1T-MoTe2 in P-3m1, on the lattice of VTe2; DFT-LDA; theoretical Eg 0.0 eV; vs experiment: unstrained MoTe2 (phase not stated): band gap = 1.0 eV (bulk)
Au₄H₄SeS₃ in Cm, #8, -1.6% biaxial strain parallel to (100); HSE06+D3(BJ); theoretical Eg 2.2 eV